[hybrid DFT (HSE06)] Si on Hf's site near the interface of monoclinic HfO2(001) on amorphous SiO2, 5.8 Å from interface 1 on the m-HfO₂ side, 7-fold O-coordinated site (remark: one site in one model; includes a wider rearrangement of the stack; involves a charge at which the stack's own anions bond to each other; this method missed its lab check): transition level above valence band of monoclinic HfO2 (+2/0) = 1.14 eV, transition level below conduction band of monoclinic HfO2 (+2/0) = 4.55 eV, transition level above valence band of amorphous SiO2 (+2/0) = 1.70 eV, transition level below conduction band of amorphous SiO2 (+2/0) = 5.77 eV